Computed values

At the HSE06 hybrid DFT level, Pt on Al's site in Ga7AlAs8 (space group F-43m) (an ordered alloy) (remark: spin-orbit coupling matters here, and is left out; less sure for a partly filled d or f shell) shows a (+1/0) CTL above the VBM of 0.30 eV, a (+1/0) CTL below the CBM of 1.18 eV, a (0/−1) CTL above the VBM of 0.74 eV and a (0/−1) CTL below the CBM of 0.74 eV. At the r2SCAN on HSE06 geometries level, Mn on Si's site in zinc-blende SiGe (space group F-43m) (an ordered alloy, charge -2, spin 5/2, about Td symmetry, nucleus: Mn with 4 Ge at 2.46 Å, part of the defect and with the most spin) (remark: transition-metal guests' couplings missed their lab check; a mean over unlike nuclei or directions; the orbital term is left out, and may be large) shows a ⁵⁵Mn isotropic hyperfine coupling constant of 0.28 MHz and a ⁵⁵Mn anisotropic hyperfine coupling b (A∥ = a + 2b) of 0.00 MHz. At the DFT-LDA level, tetragonal (P42/nmc) HfO2 co-doped with 6.25 at.% Mg and 6.25 at.% Mo (cation basis) (zero stress, one Hf28Mg2Mo2O64 special quasirandom structure (SQS)) (remark: the same calculation in r2SCAN+rVV10 missed its lab check; the tetragonal cell is distorted, and is tetragonal only on average) shows a relative energy with respect to the ferroelectric Pca2_1 phase of 26.7 meV per formula unit. At the HSE06 on r2SCAN geometries level, Na_i at the 30° Te-core Shockley partial in zinc telluride (space group F-43m, no. 216) (dislocation with b = 1/6⟨112⟩ and u = ⟨110⟩ on the (111) slip plane, lowest-energy core found, one defect per 17.3 Å of dislocation) (remark: the same calculation in r2SCAN missed its lab check in Si; includes the potential of a charged line, which depends on the cell) shows a defect–dislocation interaction energy, attraction counted as positive, Fermi energy 0.5 eV above the valence band edge of 1.33 eV and a defect–dislocation interaction energy, attraction counted as positive, Fermi energy 2.08 eV above the valence band edge of 0.96 eV. According to r2SCAN ΔSCF on r2SCAN+rVV10 geometries, a C atom (bonded to H, 2 C and Hf; C-C 1.46 Å, C-Hf 2.42 Å) of intact adsorbed HfCp2Cl2 on monoclinic ZrO2(-111) hydroxylated to 4.5 bridged OH groups/nm² (areal coverage of 0.75 per square nanometer) (remark: not checked against measurements; partly dissociated, with a bond stretched by over 18%; at best metastable, as a reacted form is lower; a bond of the surface opens) has a core-level C 1s binding-energy shift (relative to C bonded to H, 2 C and Hf in gaseous HfCp2Cl2) of -2.42 eV, an initial-state part of the C 1s shift (relative to C bonded to H, 2 C and Hf in gaseous HfCp2Cl2) of -1.26 eV and a final-state (screening) part of the C 1s shift (relative to C bonded to H, 2 C and Hf in gaseous HfCp2Cl2) of -1.16 eV. According to binary-encounter-Bethe (BEB) theory on G0W0 levels//ωB97X-D3(BJ), gaseous NiOCl (name: chlorooxonickel) (remark: not checked against measurements) has a total electron ionization (EI) cross-section maximum of 7.94 Å² and an E(σ_max) for electron-impact ionization of 94 eV. At the HISS level, a near-interface V_O–H defect in the o-Hf0.5Zr0.5O2(100)/a-Al2O3 stack (0.0 Å into the a-Al2O3 from interface 1) (remark: one site in one model; the passivant doesn't stay bonded at the defect; its depth differs with its charge; the same calculation in HSE06 missed its lab check) shows a CTL (+3/+1) relative to the o-Hf0.5Zr0.5O2 VBM of 3.87 eV. According to r2SCAN-D4/SMD//B3LYP-D4, F⁻-induced Ge-Ge bond breaking in Ge(OH)F2-GeH3 (a germanium cluster model) in water (3 additional explicit H₂O, etchant at 1 mol L⁻¹, associative reaction path) (remark: this method missed its lab check) has a Gibbs free energy of the reactant complex relative to the separated reactants at 25 °C of 21.3 kJ/mol, a Gibbs energy of the first transition state relative to the separated reactants (Ge-F forms and Ge-O forms, 25 °C) of 81.6 kJ/mol, a Gibbs free energy of the first intermediate (adduct) relative to the separated reactants at 25 °C of 25.5 kJ/mol, a Gibbs free energy of TS2 (Ge–Ge bond cleavage) relative to the separated reactants at 25 °C of 125.0 kJ/mol, a free energy of intermediate 2, with the bond cleaved and a new group on the centre, relative to the isolated reactants at 25 °C of 104.5 kJ/mol and a relative free energy of TS3 (2 H transfers, 25 °C, isolated reactants = 0) of 101.4 kJ/mol. At the LAK on r2SCAN geometries level, an O atom (bonded to 3 In and 1 Zn; 3.81 Å from the defect) at an O vacancy with one H 2.5 Å away (charge -1; as H on metal; the missing O was bonded to 4 In; the metals nearest to the vacant site are In at 1.9 Å, In at 2.0 Å, In at 2.5 Å, In at 2.7 Å and Ga at 3.6 Å) in low-density amorphous InGaZnO4 (5.53 g/cm³) (remark: such values missed their lab check; a learned potential made the glass; metals trap two of the electrons, and in HSE06 such forms are almost never as stable as charge +1; includes a lasting rearrangement of the glass) shows an oxygen-17 quadrupolar coupling C_Q of 0.97 MHz. According to r2SCAN+rVV10//rev-vdW-DF2, the reaction Al(C2H5)2Cl* → Al(C2H5)Cl* + C2H5* on Al/Ru-terminated RuAl(110) (remark: the same calculation in rev-vdW-DF2 missed its lab check; the slab's lower magnetic state isn't used) has an activation energy (Ea) relative to the adsorbed reactant state of 0.25 eV and an apparent activation energy relative to the gas-phase reactant of -2.47 eV. According to rev-vdW-DF2 on r2SCAN+rVV10 geometries, the reaction Ga-O + NH3 → Ga-NH2 + H-O of one molecule with one Ga-O bond in Ga2O3 (amorphous) (one representative bond, d(Ga–O) = 1.84 Å, forming ∠Ga–O–Ga = 114° and 114°, attacked Ga bound to 4 O, leaving O to 3 Ga) (remark: the same calculation in r2SCAN+rVV10 missed its lab check on reaction energies; a learned potential made the glass; other bonds change too; the search is unsure in glasses with a metal; the attacked bond doesn't fully break; includes a lasting rearrangement of the glass) has a ΔEr with respect to the isolated gas molecule and the empty glass host (exothermic if < 0) of 0.98 eV. According to RPBE//r2SCAN+rVV10, the reaction HfCl4* → Hf vacancy + HfCl4(g) at a top Hf atom (originally bonded to 6 F; already out on the surface, 6.3 Å from its lattice site) on fluorinated m-HfO2(-111), F areal density 18.3 × 10¹⁴ cm⁻² (restructured surface, 1.31 nm² supercell) (remark: not checked against measurements; a state may be metastable; includes a rearrangement of the surface; the surface has many rebuilt forms, and lower ones may exist; the surface is metastable, as it has a lower form) has an etch product desorption energy of -0.57 eV. At the r2SCAN+rVV10 level, the band of the symmetric Mo-F stretch of F bonded to Mo (one mode per cell) at the reacting site before the step O-H* + (O)2MoF4* → (O)3MoF3* + HF (earlier: MoF6 binds at O-H and loses F as HF, then the grafted group loses F as HF to another O-H) on hydroxylated α-Al2O3(0001) slab bearing 15.3 bridging OH per square nanometer of surface (1.4 nm² supercell) (remark: such values missed their lab check in r2SCAN+rVV10; less sure, as it couples to atoms that were held) shows a harmonic wavenumber of 624 cm⁻¹. According to HSE06-D3(BJ), the band of the Si-N stretch of NH2 bonded to Si (2 modes per cell) at the reacting site before the step N-H* + SiMe3(NMe2) → N-SiMe3* + HNMe2 on β-Si3N4(10-10) with surface densities of 4.5 nm⁻² for NH2 and 4.5 nm⁻² for NH (1.3 nm² supercell) (remark: not checked against measurements) has an IR intensity per cell with the field normal to the surface of 72 km/mol. At the rev-vdW-DF2 level, the band of the skeletal bend at CH bonded to two C and O (mixed with the skeletal bend at Hf bonded to five O; rock of CH3 bonded to C; the higher in wavenumber of 2 such; 4 modes per cell) at the reacting site after the step O-H* + Hf(OiPr)4 → O-Hf(OiPr)3* + iPrOH on α-cristobalite SiO2(101) with a single-silanol density of 4.9 nm⁻² (1.6 nm² supercell) (remark: not checked against measurements; the product may have lower forms) shows an IR intensity per cell with the field normal to the surface of 18 km/mol. At the r2SCAN ΔSCF level, Sn on Al's site in rhombohedral LaAlO3 (space group R-3c) (charge -1, atom: Sn with 6 O at 2.11 to 2.20 Å, part of the defect) (remark: such values missed their lab check, which had only other elements) shows a Sn 3d core-level binding energy shift relative to substitutional Sn on the Al site in charge state +1 of -1.70 eV, an initial-state term of ΔEB(Sn 3d) (reference: Sn on the Al site, defect charge +1) of -1.11 eV and a final-state relaxation contribution to the Sn 3d BE shift (reference: Sn on the Al sublattice at charge +1) of -0.59 eV. At the r2SCAN+rVV10 level, (Ca, Sn) co-doped layered hexagonal AlN with 12.5% Ca and 12.5% Sn on the cation sites, layers held flat (zero stress, one Al36Ca6Sn6N48 special quasirandom structure (SQS)) shows an Al effective coordination number of 4.3, an average bond length of Al of 1.958 Å, a Sn effective coordination number of 4.7, an average bond length of Sn of 2.098 Å, a Ca effective coordination number of 4.9 and an average bond length of Ca of 2.253 Å. At the r2SCAN ΔSCF on r2SCAN+rVV10 geometries level, a surface Ta atom (bonded to 5 N, and to O of the adsorbate; 0.6 Å below the adsorbate-free surface's top heavy atom; one of 2 alike) beside intact adsorbed EtCOOH on bare, distorted (100) surface of cubic TaN (areal coverage of 0.65 per square nanometer) (remark: its lab check passed, but had no case like this; the thin slab distorts; the surface is metastable, as it has a lower form; the slab is probably too thin, so it may be 0.4 eV off; its calibration, in a metal, may not carry over; at best metastable, as a reacted form is lower) shows a Ta 4f7/2 BE (vs. EF, one-point calibration to experiment) of 23.90 eV. According to LAK on r2SCAN geometries, an O atom (bonded to 4 In at 2.19 to 2.44 Å) in non-crystalline In-Zn oxide of metal composition In:Zn = 5:1 (pristine structure from quench run 4) (remark: such values missed their lab check; a learned potential made the glass) has an oxygen-17 quadrupolar coupling C_Q of 2.35 MHz. According to r2SCAN meta-GGA, an O atom (bonded to 2 In and 1 Ga; 2.03 Å from the defect) at interstitial H (charge +1; as a hydroxyl; nearest metals Zn at 2.6 Å, In at 2.6 Å, In at 2.7 Å, In at 2.7 Å and In at 2.8 Å) in amorphous multicomponent oxide with In, Ga and Zn cations in a mole ratio of 5:1:3 (remark: not checked against measurements; a learned potential made the glass; without the cell's charged background, about 0.2 eV higher per unit of positive charge; with the core hole its sign may differ) has a ΔEB(O 1s, initial state) with respect to the pristine-film O average of 0.32 eV and a defect-induced initial-state shift in the O 1s binding energy of the same atom of 0.29 eV. According to DD-PBE0 on HSE06 geometries, tantalum at the gallium position (Ta(Ga)) in gallium monoarsenide (charge +1, spin 1/2, about D2d symmetry, nucleus: As with 4 Ga at 2.44 to 2.46 Å, 6.2 Å from the atom with the most spin, mean of 8 alike) (remark: the isotropic part lacks core polarization) has a ⁷⁵As isotropic hyperfine coupling constant a_iso of 7.13 MHz and a b(⁷⁵As) (anisotropic hf term, A∥ = a + 2b) of 0.84 MHz. At the TASK on r2SCAN+rVV10 geometries level, 2H-WSe2 (P63/mmc) with Sn on 4.17% of the W sites (6.7×10²⁰ cm⁻³) (bulk layered crystal, periodic array of neutral dopants, at the undoped r2SCAN+rVV10 lattice, site symmetry -6m2, no spin-orbit coupling) (remark: not checked against measurements; another form is close in energy, and other methods may prefer it) shows an energy change from undoped to doped crystal for the lowest majority-spin sublevel of the conduction band minimum of -0.365 eV, a majority-spin spectral weight of the lowest CBM sublevel of 10 %, a 2nd-lowest majority-spin CBM sublevel shift (doped minus undoped) of -0.302 eV, a share of spectral weight in the second-lowest sublevel of the split CBM, majority spin of 8 %, a shift upon doping of the third-lowest split CB-edge level, spin-majority of -0.097 eV and a majority-spin spectral weight of the third-lowest split conduction-band-edge level of 36 %. According to rev-vdW-DF2, Ni(tmeda)Cl2* + AlH2* → Ni(tmeda)Cl* + AlH2Cl* on the Al-terminated Ni2Al3(10-11) surface (tmeda: tetramethylethylenediamine) (remark: a lower path, on which other bonds change too, may exist) has a Ni-Cl bond length in the transition state (breaking bond) of 3.21 Å, a dTS(Cl-Al), forming bond of 2.80 Å, an absolute value of the transition-state imaginary frequency, frozen slab of 119 cm⁻¹, a net adsorbate charge at the transition state from Bader analysis of -3.47 e and a ΔE_ZPE‡ for the forward reaction of -0.01 eV. At the DD-r2SCAN level, a defect pair of barium at the hafnium position and a vacancy on the oxygen sublattice (Ba(Hf)–V(O)) in monoclinic hafnium(IV) oxide (space group P2_1/c, no. 14) (O site with 3 Hf ligands, mean bond length 2.08 Å, net spin moment 0 μB when the charge is +2 and 1 μB when it is +1) (remark: one charge is never the lowest (negative U); from an extrapolated curve; such values missed their lab check) shows a Franck–Condon relaxation energy in charge state +2 after a vertical transition from charge state +1 of 2.96 eV. At the HSE06-D3(BJ)//r2SCAN+rVV10 with a ωB97M-V cluster correction level, the etch step (*Ge)GeHCl2 → *GeH + GeCl2(g) (GeCl2 leaving) on Ge(111) with a monolayer of H (one on each outermost Ge atom) (1.25 nm² supercell) (remark: r2SCAN+rVV10 missed its lab check on desorption) shows a reaction energy ΔE with the products at infinite separation of 1.11 eV. According to r2SCAN on HSE06 geometries, rhodium at the titanium position (Rh(Ti)) in rutile titanium(IV) oxide (charge +1, spin 1, about Cs symmetry, nucleus: Ti with 6 O at 1.82 to 2.16 Å, 3.66 Å from the atom with the most spin, mean of 2 alike) has a spin-up minus spin-down electron count in the atom's Voronoi cell of -0.003 electrons. According to r2SCAN+rVV10, perovskite SrZrO3 with 1 Sr replaced by Cd in a supercell of 8 formula units (stress-free, space group Pm) (remark: not checked against measurements) has a maximum oxygen offset with respect to its site in the ideal structure of 0.64 Å. According to rev-vdW-DF2, the ScSi(010) surface reaction cyclo[C(CH3)(SiCl2)CHCHCHCH](ad) → cyclo[C(CH3)(SiCl)CHCHCHCH](ad) + Cl(ad) (Sc/Si-terminated, axis convention c < a < b) (remark: this method missed its lab check; the saddle is mainly another motion than the bond's breaking; further bonds break past the saddle; the top lies below the separated reactants or products) has an activation energy (Ea) relative to the adsorbed reactant state of 0.02 eV. According to r2SCAN meta-GGA, an O atom (bonded to 3 In; 2.62 Å from the defect) at an O vacancy holding one H (charge +1; as H on metal; the missing O was bonded to 4 In; nearest metals In at 2.2 Å, In at 2.3 Å, In at 2.3 Å, In at 2.4 Å and In at 3.6 Å) in non-crystalline In-Ga oxide of metal composition In:Ga = 3:1 (remark: not checked against measurements; a learned potential made the glass; without the cell's charged background, about 0.2 eV higher per unit of positive charge; with the core hole its sign may differ) has a ΔEB(O 1s, initial state) with respect to the pristine-film O average of -0.35 eV and a defect-induced initial-state shift in the O 1s binding energy of the same atom of 0.06 eV. According to r2SCAN with HSE06 band edges, sodium at the aluminum position (Na(Al)) in InAl3As4 (space group P-43m, no. 215) (alloy with ordered site occupancies, growth conditions best suited to forming the defect, μ_Na − μ_Na(elemental) = -0.92 eV, μ_Al − μ_Al(elemental) = -1.14 eV) (remark: an unsure finite-size correction; not checked against measurements) has a defect formation energy of the +4 charge state for EF at the valence band edge of 2.86 eV. At the r2SCAN meta-GGA level, a Ga atom (bonded to 4 O; 3.85 Å from the defect) at an O vacancy with one H 4.3 Å away (charge -1; as H on metal; the missing O was bonded to 2 In and 2 Zn; the metals nearest to the vacant site are In at 1.7 Å, Zn at 1.9 Å, Zn at 2.0 Å, Zn at 2.6 Å and Zn at 3.3 Å) in amorphous multicomponent oxide with In, Ga and Zn cations in a mole ratio of 1:1:2 (remark: not checked against measurements; a learned potential made the glass; it may ionize in a larger cell; metals trap two of the electrons, and in HSE06 such forms are almost never as stable as charge +1; includes a lasting rearrangement of the glass; without the cell's charged background, about 0.2 eV higher per unit of positive charge; with the core hole its sign may differ) shows a ΔEB(Ga 1s, initial state) with respect to the pristine-film Ga average of -0.25 eV and a defect-induced initial-state shift in the Ga 1s binding energy of the same atom of 0.20 eV. According to RPBE//r2SCAN+rVV10, the etch step *YF + HCl(g) → *YF-Cl + H (on 1 O), where Cl is shared with Y and Y (HCl splitting its H-Cl bond) on bixbyite Y2O3(111) after fluorination to 3.1 bridging F atoms per nm² (at a site with one Y that starts bonded to O at 2.21, O at 2.27, O at 2.30, O at 2.32, O at 2.34 and F at 2.40 Å, 1.94 nm² cell) (remark: not checked against measurements) has a relative energy of the product (separated reactants = 0) of -1.14 eV.